First-principles data

We ran rev-vdW-DF2 on HfPtS3Te [P3m1] (+4.5% uniaxial strain along [0001]) and found that its median energy of optical transitions is 2.626 eV, its E_strain is 3.258 meV atom⁻¹ and its longitudinal stress in uniaxial tension (+) or compression (−) is 1.032 GPa.

When B20 PtAl [P213] (+1% uniaxial strain along [110]) is calculated with HSEsol, the mean atomic volume is 14.3 Å³/atom.

When Pt2Cu2Zn [R-3m] is calculated with HSE, the mean atomic volume is 13.8 Å³/atom.

When Ge2LaPt2Zr [P-3m1] is calculated with vdW-DF2, the mean atomic volume is 22.2 Å³/atom.

We ran DFT-LDA on ZrPtPb [F-43m] and found that its C44 is 66.08 GPa, its ν_VRH is 0.317, its isotropic aggregate VP is 4.211 km/s, its transverse elastic wave velocity in the polycrystal is 2.179 km/s and its ΘD (elastic) is 261.4 K.

When F4La2S2Sr [I4/mmm] is calculated with HSEsol, the calculated band gap is 2.56 eV.

When S8Sn2TiV [P2/m] ((001) in-plane biaxial strain of +1%) is calculated with r2SCAN+D3(BJ), the unit-cell edge length a is 5.768 Å, the unit-cell edge length b is 7.090 Å, the unit cell dimension c is 6.206 Å, the mass density is 3.878 g/cm³, the avg. NN distance rNN is 2.444 Å and the minimum first-shell distance around S is 2.411 Å.

We ran GGA-PBEsol on In4Al3P4As3 [R3m] and found that its effective mass of electrons is 0.08 mₑ.

We ran GGA-PBEsol on Al2MgSiZn [I4mm] ([110] axis strained uniaxially by +2%) (remark: doubtful) and found that its optical constant n at 193 nm is 0.295.

We ran r²SCAN on TiPdSi [P4/nmm] and found that its enthalpy of formation is -0.47 eV per atom.

When Hg2Ge2SeS [P21/m] is calculated with GGA-PBEsol, the energy relative to the ordered Pmm2 structure is -3.789 meV atom⁻¹.

We ran PET-MAD-S 1.6 (machine-learned potential) on BeCd6S3Te4 [R3m] and found that its isotropic shear modulus μ (Hill approximation) is 16.57 GPa, its modulus of elasticity (Hill average) is 44.53 GPa, its C11 is 71.38 GPa, its C12 is 34.65 GPa, its C13 is 32.14 GPa and its C33 is 87.64 GPa.